TM run on La4PAsSb2 in P2/m finished: DOS near E_F (about ±0.2 eV) = 0.124 states/eV per atom
optPBE-vdW run on BaSeBr in Immm finished: cell volume per atom = 37.3 Å3/atom
r2SCAN run on intermetallic Ca2YCu3 in P4/mmm, in the Ca2YZn3 lattice (remark: doubtful) finished: c-axis Drude plasma frequency = 3.898 eV
DSH run on ScAl2N3 in P-6m2, -1.5% uniaxial strain along [1-100] finished: computed lowest direct bandgap = 4.074 eV
vdW-DF3-opt2 run on Zn4CdMgSe2Te4 in C222 finished: cell volume per atom = 28.4 Å3/atom
r2SCAN run on AlGa4N2P3 in R3m finished: cell length a = 3.600 Å, unit-cell parameter c = 44.19 Å, density = 4.287 g/cm^3, average nearest-neighbour interatomic distance = 2.107 Å
r2SCAN run on YAlGa in P-6m2 finished: ΔE_f = -0.67 eV/atom
HSE06 run on iridium gallium oxide (IrGaO4) in I4_1md finished: DOS near E_F (about ±0.4 eV) = 0.170 states/eV per atom, Hill-averaged shear modulus G_H = 109.9 GPa, isotropic Young's modulus in the Voigt–Reuss–Hill (VRH) scheme = 288.3 GPa, second-order elastic constant C11 = 485.5 GPa, second-order elastic constant C12 = 73.35 GPa, second-order elastic constant C13 = 180.5 GPa